Computed values

B3LYP-D4/C-PCM with no outer waters predicts that [Cu(C2H8N2)2(H2O)2]2+ in water (octahedral, doublet, ligand bound by 4 amine N; ligand, in any protonation state: ethylenediamine) has a Cu–N_amine bond distance of 2.051 Å, a shortest copper–water bond length of 2.532 Å and a Cu–H2O bond length (max) of 2.538 Å.

B3LYP-D4/C-PCM with no outer waters gives [Cu(CH5N)(H2O)3]⁺(aq) (roughly seesaw, singlet, ligand bound by 1 amine N; ligand, in any protonation state: methylamine) a Cu–N_amine bond distance of 1.978 Å, a shortest copper–water bond length of 2.041 Å and a Cu–H2O bond length (max) of 2.378 Å.